Computed values

tetragonal niobium phosphide (NbP) in I41md, tetragonal, free-standing 0.67 nm thick (100) film, 4 atomic layers, with 2.6 O atoms/nm² adsorbed in an ordered layer on the top face, 300 K, current along [001]
functional: PBEsol + non-self-consistent spin-orbit coupling on rescaled r2SCAN geometries
remark: not checked against measurements; functionals differ widely on its moments
ballistic conductance per unit width for a Fermi level shift of -0.2 eV: 1.13 G₀/nm
ballistic conductance per unit width for a Fermi level shift of -0.1 eV: 1.61 G₀/nm
ballistic conductance per unit width for a Fermi level shift of +0.1 eV: 2.00 G₀/nm
ballistic conductance per unit width for a Fermi level shift of +0.2 eV: 1.55 G₀/nm

hexagonal Os in P63/mmc, hexagonal, free-standing 0.65 nm thick (0001) film, 3 atomic layers, with 7.7 N atoms/nm² adsorbed in an ordered layer on the top face, 300 K, current along [1-100]
functional: PBEsol + non-self-consistent spin-orbit coupling on rescaled r2SCAN geometries
remark: not checked against measurements
ballistic conductance per unit width for a Fermi level shift of -0.2 eV: 8.97 G₀/nm
ballistic conductance per unit width for a Fermi level shift of -0.1 eV: 9.63 G₀/nm
ballistic conductance per unit width for a Fermi level shift of +0.1 eV: 9.98 G₀/nm
ballistic conductance per unit width for a Fermi level shift of +0.2 eV: 9.56 G₀/nm

trigonal intermetallic Pd2Al3 in P-3m1, trigonal, free-standing 2.06 nm thick (0001) film, 20 atomic layers, both faces Al-terminated and cut 1.02 Å above the next Pd layer, 300 K, current along [1-100]
functional: PBEsol on rescaled r2SCAN geometries
remark: not checked against measurements
Sharvin conductance per unit width: 14.0 G₀/nm
ballistic conductance normalised to cross-sectional area: 0.528 ×10¹⁵ S/m²
ballistic G/A as a fraction of the bulk value: 0.926
electrical conductivity normalized to the bulk value for the same constant relaxation time: 0.963

cubic Au in Fm-3m, cubic, free-standing 1.19 nm thick (111) film, 5 atomic layers, with 6.8 Cl atoms/nm² adsorbed in an ordered layer on the top face, 300 K, current along [10-1]
functional: RPBE on rescaled r2SCAN geometries
remark: not checked against measurements; the adsorbed atoms are so close that they probably repel and overlap
Sharvin conductance per unit width: 10.3 G₀/nm
ballistic conductance normalised to cross-sectional area: 0.661 ×10¹⁵ S/m²
ballistic G/A as a fraction of the bulk value: 0.758
electrical conductivity normalized to the bulk value for the same constant relaxation time: 0.536
fraction of the adsorbate-free film's ballistic conductance along the same lattice direction: 0.735

tetragonal intermetallic Ru2Al3 in I4/mmm, tetragonal, free-standing 1.26 nm thick (101) film, 21 atomic layers, both faces Al-terminated and cut 0.58 Å above the next Al layer, 300 K, current along [1-1-1]
functional: PBEsol + non-self-consistent spin-orbit coupling on rescaled r2SCAN geometries
remark: not checked against measurements
ballistic conductance per unit width for a Fermi level shift of -0.2 eV: 4.74 G₀/nm
ballistic conductance per unit width for a Fermi level shift of -0.1 eV: 5.62 G₀/nm
ballistic conductance per unit width for a Fermi level shift of +0.1 eV: 4.46 G₀/nm
ballistic conductance per unit width for a Fermi level shift of +0.2 eV: 3.58 G₀/nm

ZrSi2 in Cmcm, free-standing 1.73 nm thick (010) film, 11 atomic layers, both faces Si-terminated and cut 2.14 Å above the next Zr layer, 300 K, current along [001]
functional: PBEsol + non-self-consistent spin-orbit coupling on rescaled r2SCAN geometries
remark: not checked against measurements
ballistic conductance per unit width for a Fermi level shift of -0.2 eV: 13.2 G₀/nm
ballistic conductance per unit width for a Fermi level shift of -0.1 eV: 13.1 G₀/nm
ballistic conductance per unit width for a Fermi level shift of +0.1 eV: 10.4 G₀/nm
ballistic conductance per unit width for a Fermi level shift of +0.2 eV: 9.78 G₀/nm

cubic molybdenum silicide (Mo3Si) in Pm-3n, cubic, free-standing 1.16 nm thick (100) film, 9 atomic layers, both faces Mo/Si-terminated, 300 K, current along the more conductive in-plane <100> axis
functional: PBEsol + non-self-consistent spin-orbit coupling on rescaled r2SCAN geometries
remark: not checked against measurements
ballistic conductance per unit width for a Fermi level shift of -0.2 eV: 12.1 G₀/nm
ballistic conductance per unit width for a Fermi level shift of -0.1 eV: 11.8 G₀/nm
ballistic conductance per unit width for a Fermi level shift of +0.1 eV: 12.9 G₀/nm
ballistic conductance per unit width for a Fermi level shift of +0.2 eV: 13.2 G₀/nm

hexagonal Co in P63/mmc, hexagonal, free-standing 0.79 nm thick (0001) film, 4 atomic layers, with 9.6 H atoms/nm² adsorbed in an ordered layer on the top face, 300 K, current along [11-20]
functional: DFT (PBEsol)
remark: not checked against measurements
Sharvin conductance per unit width: 10.7 G₀/nm
ballistic conductance normalised to cross-sectional area: 1.04 ×10¹⁵ S/m²
ballistic G/A as a fraction of the bulk value: 0.934
electrical conductivity normalized to the bulk value for the same constant relaxation time: 0.797
majority-spin fraction of the ballistic conductance: 43 %

cubic zirconium nitride (ZrN) in Fm-3m, cubic, free-standing 2.98 nm thick (100) film, 13 atomic layers, 300 K, current along [001]
functional: RPBE on rescaled r2SCAN geometries
remark: not checked against measurements
ballistic conductance per unit width for a Fermi level shift of -0.2 eV: 34.6 G₀/nm
ballistic conductance per unit width for a Fermi level shift of -0.1 eV: 35.6 G₀/nm
ballistic conductance per unit width for a Fermi level shift of +0.1 eV: 36.7 G₀/nm
ballistic conductance per unit width for a Fermi level shift of +0.2 eV: 38.0 G₀/nm

hexagonal niobium silicide (NbSi2) in P6222, hexagonal, free-standing 2.2 nm thick (0001) film, 10 atomic layers, 300 K, current along [10-10]
functional: PBEsol on rescaled r2SCAN geometries
remark: not checked against measurements
ballistic conductance per unit width for a Fermi level shift of -0.2 eV: 10.2 G₀/nm
ballistic conductance per unit width for a Fermi level shift of -0.1 eV: 10.6 G₀/nm
ballistic conductance per unit width for a Fermi level shift of +0.1 eV: 9.60 G₀/nm
ballistic conductance per unit width for a Fermi level shift of +0.2 eV: 9.33 G₀/nm

orthorhombic hafnium silicide (HfSi2) in Cmcm, orthorhombic, free-standing 3.89 nm thick (010) film, 26 atomic layers, both faces Si-terminated and cut 2.10 Å above the next Hf layer, 300 K, current along [100]
functional: r2SCAN meta-GGA
remark: not checked against measurements
ballistic conductance per unit width for a Fermi level shift of -0.2 eV: 17.2 G₀/nm
ballistic conductance per unit width for a Fermi level shift of -0.1 eV: 16.8 G₀/nm
ballistic conductance per unit width for a Fermi level shift of +0.1 eV: 18.0 G₀/nm
ballistic conductance per unit width for a Fermi level shift of +0.2 eV: 20.4 G₀/nm

AuAl2 in Fm-3m, free-standing 0.5 nm thick (100) film, 3 atomic layers, both faces Al-terminated, 300 K, current along [011]
functional: RPBE on rescaled r2SCAN geometries
remark: not checked against measurements
ballistic conductance per unit width for a Fermi level shift of -0.2 eV: 5.53 G₀/nm
ballistic conductance per unit width for a Fermi level shift of -0.1 eV: 6.10 G₀/nm
ballistic conductance per unit width for a Fermi level shift of +0.1 eV: 7.12 G₀/nm
ballistic conductance per unit width for a Fermi level shift of +0.2 eV: 7.01 G₀/nm

trigonal intermetallic Cu2Al3 in P-3m1, trigonal, free-standing 2.91 nm thick (10-10) film, 25 atomic layers, both faces Al-terminated, 300 K, current along [1-210]
functional: r2SCAN meta-GGA
remark: not checked against measurements
Sharvin conductance per unit width: 19.8 G₀/nm
ballistic conductance normalised to cross-sectional area: 0.526 ×10¹⁵ S/m²
ballistic G/A as a fraction of the bulk value: 0.962
electrical conductivity normalized to the bulk value for the same constant relaxation time: 0.736

hexagonal tantalum silicide (TaSi2) in P6222, hexagonal, free-standing 0.37 nm thick (10-10) film, 5 atomic layers, both faces Si-terminated and cut 0.66 Å above the next Si layer, 300 K, current along [1-210]
functional: RPBE on rescaled r2SCAN geometries
remark: not checked against measurements
Sharvin conductance per unit width: 2.59 G₀/nm
ballistic conductance normalised to cross-sectional area: 0.540 ×10¹⁵ S/m²
ballistic G/A as a fraction of the bulk value: 1.46
electrical conductivity normalized to the bulk value for the same constant relaxation time: 1.65

cubic Nb in Im-3m, cubic, free-standing 1.17 nm thick (110) film, 5 atomic layers, with 6.4 H atoms/nm² adsorbed in an ordered layer on the top face, 300 K, current along [001]
functional: PBEsol on rescaled r2SCAN geometries
remark: not checked against measurements
Sharvin conductance per unit width: 22.5 G₀/nm
ballistic conductance normalised to cross-sectional area: 1.50 ×10¹⁵ S/m²
ballistic G/A as a fraction of the bulk value: 0.759
electrical conductivity normalized to the bulk value for the same constant relaxation time: 0.663
fraction of the adsorbate-free film's ballistic conductance along the same lattice direction: 0.896

hexagonal molybdenum phosphide (MoP) in P-6m2, hexagonal, free-standing 1.11 nm thick (0001) film, 7 atomic layers, both faces Mo-terminated, with 5.5 Cl atoms/nm² adsorbed in an ordered layer on the top face, 300 K, current along [1-100]
functional: r2SCAN meta-GGA
remark: not checked against measurements; the adsorbed atoms are so close that they probably repel and overlap
ballistic conductance per unit width for a Fermi level shift of -0.2 eV: 9.58 G₀/nm
ballistic conductance per unit width for a Fermi level shift of -0.1 eV: 9.51 G₀/nm
ballistic conductance per unit width for a Fermi level shift of +0.1 eV: 7.53 G₀/nm
ballistic conductance per unit width for a Fermi level shift of +0.2 eV: 7.84 G₀/nm

Pt2Al3 in P-3m1, free-standing 1.9 nm thick (10-10) film, 16 atomic layers, both faces Al-terminated, 300 K, current along [0001]
functional: r2SCAN meta-GGA
remark: not checked against measurements
Sharvin conductance per unit width: 6.17 G₀/nm
ballistic conductance normalised to cross-sectional area: 0.252 ×10¹⁵ S/m²
ballistic G/A as a fraction of the bulk value: 0.787
electrical conductivity normalized to the bulk value for the same constant relaxation time: 0.644

cubic osmium silicide (OsSi) in Pm-3m, cubic, free-standing 2.91 nm thick (110) film, 14 atomic layers, 300 K, current along [001]
functional: RPBE on rescaled r2SCAN geometries
remark: not checked against measurements
ballistic conductance per unit width for a Fermi level shift of -0.2 eV: 23.1 G₀/nm
ballistic conductance per unit width for a Fermi level shift of -0.1 eV: 21.1 G₀/nm
ballistic conductance per unit width for a Fermi level shift of +0.1 eV: 20.3 G₀/nm
ballistic conductance per unit width for a Fermi level shift of +0.2 eV: 20.1 G₀/nm

PdSi in Pnma, free-standing 1.23 nm thick (001) film, 16 atomic layers, both faces Si-terminated and cut 0.73 Å above the next Pd layer, 300 K, current along [010]
functional: PBEsol on rescaled r2SCAN geometries
remark: not checked against measurements
ballistic conductance per unit width for a Fermi level shift of -0.2 eV: 8.08 G₀/nm
ballistic conductance per unit width for a Fermi level shift of -0.1 eV: 8.29 G₀/nm
ballistic conductance per unit width for a Fermi level shift of +0.1 eV: 9.07 G₀/nm
ballistic conductance per unit width for a Fermi level shift of +0.2 eV: 7.89 G₀/nm

hexagonal Ru in P63/mmc, hexagonal, free-standing 2.99 nm thick (0001) film, 14 atomic layers, with 7.9 H atoms/nm² adsorbed in an ordered layer on the top face, 300 K, current along [1-100]
functional: r2SCAN meta-GGA
remark: not checked against measurements
ballistic conductance per unit width for a Fermi level shift of -0.2 eV: 50.7 G₀/nm
ballistic conductance per unit width for a Fermi level shift of -0.1 eV: 52.7 G₀/nm
ballistic conductance per unit width for a Fermi level shift of +0.1 eV: 54.8 G₀/nm
ballistic conductance per unit width for a Fermi level shift of +0.2 eV: 54.9 G₀/nm

cubic W in Im-3m, cubic, free-standing 4.94 nm thick (110) film, 22 atomic layers, 300 K, current along [1-1-1]
functional: RPBE on rescaled r2SCAN geometries
remark: not checked against measurements
ballistic conductance per unit width for a Fermi level shift of -0.2 eV: 54.0 G₀/nm
ballistic conductance per unit width for a Fermi level shift of -0.1 eV: 54.2 G₀/nm
ballistic conductance per unit width for a Fermi level shift of +0.1 eV: 62.8 G₀/nm
ballistic conductance per unit width for a Fermi level shift of +0.2 eV: 69.5 G₀/nm

HfN in Fm-3m, free-standing 1.17 nm thick (111) film, 9 atomic layers, both faces Hf-terminated, 300 K, current along [10-1]
functional: RPBE on rescaled r2SCAN geometries
remark: not checked against measurements; functionals differ widely on its moments
ballistic conductance per unit width for a Fermi level shift of -0.2 eV: 11.2 G₀/nm
ballistic conductance per unit width for a Fermi level shift of -0.1 eV: 10.4 G₀/nm
ballistic conductance per unit width for a Fermi level shift of +0.1 eV: 9.59 G₀/nm
ballistic conductance per unit width for a Fermi level shift of +0.2 eV: 10.5 G₀/nm

cubic Ir in Fm-3m, cubic, free-standing 3.11 nm thick (111) film, 14 atomic layers, with 7.8 F atoms/nm² adsorbed in an ordered layer on the top face, 300 K, current along [10-1]
functional: RPBE on rescaled r2SCAN geometries
remark: not checked against measurements
Sharvin conductance per unit width: 59.3 G₀/nm
ballistic conductance normalised to cross-sectional area: 1.46 ×10¹⁵ S/m²
ballistic G/A as a fraction of the bulk value: 0.734
electrical conductivity normalized to the bulk value for the same constant relaxation time: 0.549
fraction of the adsorbate-free film's ballistic conductance along the same lattice direction: 0.850

cubic cobalt silicide (CoSi) in P213, cubic, free-standing 1.1 nm thick (100) film, 20 atomic layers, both faces Co/Si-terminated and cut 0.87 Å above the next Co/Si layer, with 5.2 N atoms/nm² adsorbed in an ordered layer on the top face, 300 K, current along the more conductive in-plane <100> axis
functional: RPBE on rescaled r2SCAN geometries
remark: not checked against measurements; functionals differ widely on its moments
Sharvin conductance per unit width: 3.08 G₀/nm
ballistic conductance normalised to cross-sectional area: 0.214 ×10¹⁵ S/m²
ballistic G/A as a fraction of the bulk value: 2.84
electrical conductivity normalized to the bulk value for the same constant relaxation time: 2.47
majority-spin fraction of the ballistic conductance: 56 %
fraction of the adsorbate-free film's ballistic conductance along the same lattice direction: 0.772